Calculated properties

gas-phase dissociative ionization e⁻ + ZnH(NMe2) → Zn(NMe2)⁺ + H + 2 e⁻; r2SCAN-D4//ωB97X-D3(BJ) (remark: not checked against measurements); 0 K thermochemical threshold energy 10.56 eV
wurtzite AlN with In on 8.33% of the cation sites, (0001) film at +3% biaxial strain, one quasi-random Al44In4N48 cell, lowest unconstrained path found for polarization reversal in 48 formula units; HSE06 on r2SCAN+rVV10 geometries; calculated band gap E$_g$ (at the transition state) 4.04 eV